DFT results

When lanthanum actinium copper oxide (La3AcCu2O8) [P4mm] is calculated with r²SCAN+U, the enthalpy of formation is -2.92 eV/atom. When indium tin oxide (In2SnO5) [Cmcm] is calculated with r2SCAN, the m*h,∥c is 0.79 m_e, the effective mass of holes in the a direction is 4.9 m_e and the m*h,b is 6.4 m_e.